DFT results

Crystal	Case	Functional	Mean length of its W-W bonds to the surface (before the kick) [Å]	Mean length of its O-W bonds to the surface (before the kick) [Å]	Mean W-O bond length within the group (before the kick) [Å]	Total Bader charge of the group (before the kick) [e]	Bader charge of the kicked W (before the kick) [e]	Mean Bader charge of the W bonded to it (before the kick) [e]
(110)-oriented tungsten with 4.7 × 10¹⁴ oxygen atoms/cm² added to its bare surface	recoil ejection of WO2 from the surface, kick along the outward normal to the group WO2 as a whole with ligands that it shared with its neighbours, which has 10 W-W and 4 O-W bonds to the surface and whose W lies 1.15 Å below the highest atom, 0.85 nm² cell at 0 K	r2SCAN	2.91	2.04	2.09	-1.58	0.52	0.21